Computed values

interstitial H in a stack of amorphous Ta2O5 between TiN(001) electrodes with 5.2 more O per nm², 2.4 Å from the electrode's outer plane at interface 1, 8.6×10¹³ per cm² by DFT-PBEsol (remark: one site in one model; not checked against measurements) → formation energy at the electrode's Fermi level (against H2 molecules) -0.56 eV